Computed values

trigonal MgFeNpO6 (P-31c) / r2SCAN+U / calculated bandgap: 1.34 eV